When PaO2Br (space group Cmcm) is calculated with DFT-r2SCAN, the computed direct band gap is 2.71 eV.

We ran DFT-HSE06 on RbTiO(NO3)3 (space group P2_1) and found that its computed direct band gap is 4.51 eV and its computed energy gap including spin-orbit interaction is 4.50 eV.

We ran DFT-HSE06 on Dy3BiO3 (space group P-1) (remark: 4f levels left out) and found that its computed direct band gap is 0.56 eV.

When GeICl (space group Pnma) is calculated with DFT-HSE06, the computed direct band gap is 3.30 eV and the computed energy gap including spin-orbit interaction is 3.13 eV.